Simulation summary

Compound; Method; Remark; Result
isolated Ag atom on a graphene sheet under 3% in-plane biaxial tensile strain; r²SCAN+rVV10; this method missed its lab check on barriers; activation energy for adatom hopping along the easiest direction 0.007 eV
Ir adatom on V(110); DFT-PBEsol; the same calculation in r2SCAN+rVV10 missed its lab check on barriers; activation energy for adatom hopping along the easiest direction 0.480 eV
Mn_1 on clean InAs(110); HSE06//r²SCAN+rVV10; "the same calculation in r2SCAN+rVV10 missed its lab check on barriers; the adatom is metastable, as it's lower once it enters or rearranges the surface; it may sink or react before it hops"; "activation energy for adatom hopping along the easiest direction 0.434 eV; adatom migration barrier for hopping in the second most favorable direction 1.002 eV"
Rh_1 on monolayer MoSe2; rev-vdW-DF2; the same calculation in r2SCAN+rVV10 missed its lab check on barriers; activation energy for adatom hopping along the easiest direction 0.822 eV
single antimony adatom on bare WC(0001) ending in W; rev-vdW-DF2; the same calculation in r2SCAN+rVV10 missed its lab check on barriers; activation energy for adatom hopping along the easiest direction 0.454 eV
single adatom of Co on Cu(100) with one quarter of its top-layer sites taken by W; r²SCAN+rVV10; "not checked against measurements; the adatom is metastable, as it's lower once it enters or rearranges the surface; the adatom is partly embedded, or the surface buckles under it; the added element's arrangement is assumed"; "activation energy for adatom hopping along the easiest direction 0.525 eV; E_a (exchange mechanism, adatom with surface atom) 0.710 eV"
Co/Ir(111) (single adatom, 1.5% biaxial compression); RPBE; not checked against measurements; activation energy for adatom hopping along the easiest direction 0.185 eV
adsorbed Si monomer on ML 1T-SnS2; HSE06//r²SCAN+rVV10; "the same calculation in r2SCAN+rVV10 missed its lab check on barriers; may depend on the cell and k-mesh"; activation energy for adatom hopping along the easiest direction 0.345 eV
Na adatom on Pd(111); RPBE; "the same calculation in r2SCAN+rVV10 missed its lab check on barriers; the slab's magnetism may be an artefact"; activation energy for adatom hopping along the easiest direction 0.019 eV
single adatom of Co on Ta(110) with one quarter of its top-layer sites taken by Ti; RPBE; "not checked against measurements; functionals disagree on its spin; the added element's arrangement is assumed"; "activation energy for adatom hopping along the easiest direction 0.533 eV; E_a (exchange mechanism, adatom with surface atom) 1.292 eV"
a single Na adatom on bare tetragonal W2N(001), of the β-Mo2N type; r²SCAN+rVV10; "this method missed its lab check on barriers; the slab's magnetism may be an artefact; the surface is metastable, as it has a lower form"; activation energy for adatom hopping along the easiest direction 0.188 eV
adsorbed Sb monomer on ML 1T-ZrS2; r²SCAN+rVV10; "this method missed its lab check on barriers; may depend on the cell and k-mesh"; activation energy for adatom hopping along the easiest direction 0.276 eV
isolated Bi atom on H–Si(111) with one H bonded to every outermost Si atom; rev-vdW-DF2; "the same calculation in r2SCAN+rVV10 missed its lab check on barriers; the search for paths was incomplete; it has partly or wholly broken a bond of the surface; assumes that the spin changes freely along the path"; activation energy for adatom hopping along the easiest direction 1.104 eV
isolated Au adatom on monolayer WSe2 under 1.5% biaxial tensile strain; rev-vdW-DF2; the same calculation in r2SCAN+rVV10 missed its lab check on barriers; activation energy for adatom hopping along the easiest direction 0.047 eV
single vanadium adatom on a bare InP(110) surface; HSE06//r²SCAN+rVV10; "the same calculation in r2SCAN+rVV10 missed its lab check on barriers; the adatom is metastable, as it's lower once it enters or rearranges the surface; it may sink or react before it hops; it lies within the top layers, so is no ordinary adatom; functionals disagree on its spin"; activation energy for adatom hopping along the easiest direction 0.435 eV
S adatom on W(100); DFT-PBEsol; the same calculation in r2SCAN+rVV10 missed its lab check on barriers; "activation energy for adatom hopping along the easiest direction 0.857 eV; adatom migration barrier for hopping in the second most favorable direction 0.908 eV"
single adatom of W on Mo(110) with one quarter of its top-layer sites taken by Ru; DFT-PBEsol; "not checked against measurements; the added element's arrangement is assumed"; "activation energy for adatom hopping along the easiest direction 1.214 eV; E_a (exchange mechanism, adatom with surface atom) 1.699 eV"
Nb adatom on Rh(100); DFT-PBEsol; "the same calculation in r2SCAN+rVV10 missed its lab check on barriers; the adatom is metastable, as it's lower once it enters or rearranges the surface"; "activation energy for adatom hopping along the easiest direction 1.095 eV; E_a (exchange mechanism, adatom with surface atom) 1.259 eV"
Ir_1 on monolayer MoTe2; DFT-PBEsol; the same calculation in r2SCAN+rVV10 missed its lab check on barriers; activation energy for adatom hopping along the easiest direction 1.163 eV
single Ag atom on hydroxylated α-Al2O3(0001) carrying 15.3 bridging OH nm⁻²; HSE06//r²SCAN+rVV10; the same calculation in r2SCAN+rVV10 missed its lab check on barriers; "activation energy for adatom hopping along the easiest direction 0.175 eV; adatom migration barrier for hopping in the second most favorable direction 0.223 eV"
single Co atom adsorbed on the Pt(111) surface at 1/4 ML N coverage; DFT-PBEsol; "not checked against measurements; the added element's arrangement is assumed"; activation energy for adatom hopping along the easiest direction 0.404 eV